Simulation summary

We ran r2SCAN+U on Rb2NiPdF6 (space group I4/mmm) and found that its volume is 14.7 Å³ per atom.